Simulation summary

| compound | symmetry | method | remark | result |
|---|---|---|---|---|
| ordered Mg0.5Hg0.5S | R-3m | DFT-r2SCAN | - | harmonic average of the effective mass of holes over crystal directions 1.054 mₑ; c11 60.60 GPa; c12 26.23 GPa; c13 31.30 GPa; c33 209.1 GPa |
| NaLiCs2S2 | C2/m | PBEsol+D3(BJ) | doubtful | harmonic average of the effective mass of holes over crystal directions 1.115 mₑ |
| ZnHgCdS3 | Pmm2 | DFT-r2SCAN | - | harmonic average of the effective mass of holes over crystal directions 0.303 mₑ |
| GaBNAs | Amm2 | r²SCAN+D3(BJ) | - | harmonic average of the effective mass of holes over crystal directions 0.304 mₑ |